At the GGA-PBE level, a (110) slab of CoCuAs4 (P-1) (slab thickness = 5.8 Å) shows a density of states within about 0.2 eV of the Fermi energy of 0.608 states/eV per atom.

At the LDA level, orthorhombic PdSn shows a density of states within about 0.2 eV of the Fermi energy of 0.244 states/eV per atom.

According to LDA, L12 AlCu3 (Pm-3m) has a density of states within about 0.2 eV of the Fermi energy of 0.303 states/eV per atom and an average Fermi velocity of 10.53 10⁵ m/s.

According to r²SCAN, a (0001) slab of hexagonal vanadium disilicide (slab thickness = 10.6 Å) has a density of states within about 0.2 eV of the Fermi energy of 0.414 states/eV per atom, a spin polarisation in the vicinity of the Fermi level of -7.27 % and a max. atomic spin moment ms of 1.454 μ_B.

According to revPBE, Rh (metallic rhodium) has a density of states within about 0.2 eV of the Fermi energy of 1.274 states/eV per atom and an average Fermi velocity of 6.202 10⁵ m/s.

At the WC level, the (110) surface of B2 ScCd (Pm-3m) (7.4 Å film) shows a density of states within about 0.2 eV of the Fermi energy of 1.265 states/eV per atom.

At the PW91 level, the (001) surface of C49 TiSi2 (Cmcm) (12.5 Å film) shows a density of states within about 0.2 eV of the Fermi energy of 0.294 states/eV per atom.

According to GGA-PBEsol, a (10-10) slab of TaMoN2 (P-3m1) (slab thickness = 7.5 Å) has a density of states within about 0.2 eV of the Fermi energy of 0.434 states/eV per atom.

At the BLYP level, a (010) slab of ordered Ta0.5Nb0.5N (Pmm2) (slab thickness = 13.2 Å) shows a density of states within about 0.2 eV of the Fermi energy of 0.358 states/eV per atom.

According to GGA-PBEsol, a (010) slab of ordered NiGe0.5Si0.5 (P21/m) (slab thickness = 5.1 Å) has a density of states within about 0.2 eV of the Fermi energy of 0.546 states/eV per atom.

At the GGA-PBE level, a (111) slab of PdRu3 (Pm-3m) (slab thickness = 13.1 Å) (remark: doubtful) shows a density of states within about 0.2 eV of the Fermi energy of 1.304 states/eV per atom.

At the GGA-PBEsol level, a (100) slab of TiNiSi2 (Pmn21) (slab thickness = 7.6 Å) shows a density of states within about 0.2 eV of the Fermi energy of 0.471 states/eV per atom.

According to r2SCAN+rVV10, a (100) slab of LaNi2P2 (I4/mmm) (slab thickness = 5.9 Å) has a density of states within about 0.2 eV of the Fermi energy of 0.798 states/eV per atom.

According to GGA-PBEsol, a (111) slab of L12 ScPd3 (slab thickness = 9.1 Å) has a density of states within about 0.2 eV of the Fermi energy of 0.689 states/eV per atom.

According to MS2, a (100) slab of CoPtGeSi (P21) (slab thickness = 9.6 Å) has a density of states within about 0.2 eV of the Fermi energy of 0.533 states/eV per atom.

At the LDA level, a 2D sheet of HfSeTe (P3m1) (3-layer-thick film) shows a density of states within about 0.2 eV of the Fermi energy of 0.236 states/eV per atom.

At the GGA-PBEsol level, Ru2Ni (P-3m1) shows a density of states within about 0.2 eV of the Fermi energy of 1.386 states/eV per atom and an average Fermi velocity of 3.659 10⁵ m/s.

At the PW91 level, a (001) slab of TiN (titanium(III) nitride) (slab thickness = 8.5 Å) shows a density of states within about 0.2 eV of the Fermi energy of 0.540 states/eV per atom.

According to revPBE, TiRh (P-6m2) has a density of states within about 0.2 eV of the Fermi energy of 1.455 states/eV per atom and an average Fermi velocity of 2.670 10⁵ m/s.

At the GGA-PBEsol level, a (100) slab of FeCo4 (C2/m) (slab thickness = 3.6 Å) shows a density of states within about 0.2 eV of the Fermi energy of 1.121 states/eV per atom, a spin polarisation in the vicinity of the Fermi level of -66.11 % and a max. atomic spin moment ms of 2.643 μ_B.

According to GGA-PBEsol, a (010) slab of MnFe2Co2 (Imm2) (slab thickness = 5.2 Å) (remark: doubtful) has a density of states within about 0.2 eV of the Fermi energy of 1.488 states/eV per atom, a spin polarisation in the vicinity of the Fermi level of -34.14 % and a max. atomic spin moment ms of 2.993 μ_B.

According to LDA, a 2D sheet of TiSnS4 (C2/m) (2-layer-thick film) (remark: doubtful) has a density of states within about 0.2 eV of the Fermi energy of 0.223 states/eV per atom.

According to optB86b-vdW, a (010) slab of InSb (indium monoantimonide) (Pmmn) (slab thickness = 15.2 Å) has a density of states within about 0.2 eV of the Fermi energy of 0.551 states/eV per atom.

At the r2SCAN+D3(BJ) level, a (010) slab of Ga2AsCl (Pmn21) (slab thickness = 8.4 Å) (remark: doubtful: the cell's symmetry or starting geometry may have kept it from a lower structure) shows a density of states within about 0.2 eV of the Fermi energy of 0.092 states/eV per atom.

At the GGA-PBEsol level, body-centered tetragonal indium metal shows a density of states within about 0.2 eV of the Fermi energy of 0.441 states/eV per atom and an average Fermi velocity of 15.26 10⁵ m/s.

At the PBE+D3(BJ)-ATM+SOC level, a (10-10) slab of PtSb2 (platinum diantimonide) (P-3m1) (slab thickness = 10.4 Å) shows a density of states within about 0.2 eV of the Fermi energy of 0.448 states/eV per atom.

According to vdW-DF-C09, the (100) surface of FeB-type TiSi (Pnma) (13.1 Å film) has a density of states within about 0.2 eV of the Fermi energy of 0.529 states/eV per atom.

At the revPBE+D3(BJ) level, a 2D sheet of SbGaSe2Te (R3m) (2-layer-thick film) (remark: doubtful) shows a density of states within about 0.2 eV of the Fermi energy of 0.151 states/eV per atom.

At the r²SCAN level, Pt2Mo-type VNi2 shows a density of states within about 0.2 eV of the Fermi energy of 0.820 states/eV per atom and an average Fermi velocity of 3.621 10⁵ m/s.

At the GGA-PBEsol level, a (010) slab of Mg2Cu (Fddd) (slab thickness = 4.5 Å) (remark: doubtful) shows a density of states within about 0.2 eV of the Fermi energy of 0.507 states/eV per atom.

According to PBE+D3(BJ), BaSn3 (P63/mmc) has a density of states within about 0.2 eV of the Fermi energy of 0.423 states/eV per atom.

According to GGA-PBE, the (11-20) surface of NiCuAl (P3m1) (5.3 Å film) has a density of states within about 0.2 eV of the Fermi energy of 0.577 states/eV per atom.